According to r²SCAN, Cu4 Mg1 Y1 (#216) has a volume-normalized absorption cross section of a small nanosphere in water (400–700 nm) of 22 μm²/μm³ and a volume-normalized absorption cross section of a small nanosphere in water (700–1350 nm) of 3.6 μm²/μm³.